Within HSE06@PBE, the (10-10) surface plane of aluminum nitride (AlN) (8.1 Å film) is found to have an electron affinity χ of 2.67 eV. As measured, AlN (wurtzite, P63mc) has an electron affinity of 1.9 eV (298 K).
Within HSE06@PBE, the (11-20) surface of InGaAlAs3 (P3m1) (8.2 Å film) is found to have an electron affinity χ of 3.76 eV.
The (110) surface of BN (F-43m) (9.0 Å film) was studied in PBE, where its electron affinity χ equals 4.32 eV. In experiments on BN (cubic, F-43m), the electron affinity is -0.3 eV.
Within PBE+D3(BJ), a freestanding sheet of monoclinic BiSbSeTe2 (No. 11) (1 layer) is found to have an electron affinity χ of 4.33 eV.
Within r2SCAN+rVV10, the (001) surface of diamond-cubic Ge (Fd-3m) (7.1 Å film, hydrogen-capped) is found to have an electron affinity χ of 3.29 eV.
Within PBE, the tetragonal In2Ga3As5(100) surface (No. 119) (4.1 Å film) is found to have an electron affinity χ of 3.59 eV.
the orthorhombic SrSbBr(100) surface (No. 43) (4.9 Å film) was studied in PBEsol (remark: doubtful: the cells may differ in a second way, such as a distortion that only some of them made, so their differences needn't come from the stated change), where its electron affinity χ equals 3.68 eV.
Within SCAN, the (100) surface of InGaN2 (Pmn21) (10.2 Å film) is found to have an electron affinity χ of 4.69 eV.
A freestanding sheet of monoclinic Bi2InSbS6 (No. 8) (1 layer) was studied in PBE+D3, where its electron affinity χ equals 5.25 eV.
A sheet of SnBiSbTe4 was studied in PBEsol, where its electron affinity χ equals 4.33 eV.
the monoclinic SnGe2STe2(010) surface (No. 8) (8.4 Å film) was studied in PBE, where its electron affinity χ equals 3.94 eV.
Within PBE, the orthorhombic HfVO4(100) surface (No. 65) (6.5 Å film) is found to have an electron affinity χ of 5.82 eV.
Within HSE06@PBE, the 2H-aluminium phosphide(11-20) surface (11.7 Å film) is found to have an electron affinity χ of 3.61 eV.
the orthorhombic TiSnS4(110) surface (No. 74) (7.6 Å film) was studied in PBE, where its electron affinity χ equals 5.58 eV.
the chalcopyrite silver indium diselenide(110) surface (No. 122) (8.6 Å film) was studied in r2SCAN+D3(BJ)-ATM, where its electron affinity χ equals 4.44 eV.
the orthorhombic InAl2As3(010) surface (No. 44) (18.7 Å film) was studied in PBE, where its electron affinity χ equals 4.25 eV.
The (10-10) surface of 4H-SiC (P63mc) (10.7 Å film, hydrogen-capped) was studied in PBEsol, where its electron affinity χ equals 2.53 eV.
A freestanding sheet of trigonal PtPI (No. 156) (1 layer) was studied in PW91 (remark: doubtful), where its electron affinity χ equals 3.88 eV.
Within HSE06@PBE, the (010) surface plane of orthorhombic zinc orthostannate (Zn2SnO4) (No. 55) (14.6 Å film) is found to have an electron affinity χ of 4.47 eV. Measurements on Zn2SnO4 (Fd-3m) find an electron affinity of 4.1 eV.
Within HSE06, the (11-20) surface of In2AlNP2 (P3m1) (5.8 Å film) is found to have an electron affinity χ of 4.17 eV.
A sheet of SnSSe (P3m1) (1 layer) was studied in LDA (remark: doubtful), where its electron affinity χ equals 5.24 eV.
the tetragonal LaSi2NbO8(100) surface (No. 119) (10.3 Å film) was studied in PBEsol, where its electron affinity χ equals 4.46 eV.
The (110) surface plane of cubic zirconium orthosilicate (ZrSiO4) (No. 216) (8.8 Å film) was studied in HSE06@PBE, where its electron affinity χ equals 4.30 eV.
the orthorhombic SnSi3(010) surface (No. 42) (9.6 Å film, hydrogen-capped) was studied in PBEsol, where its electron affinity χ equals 3.81 eV.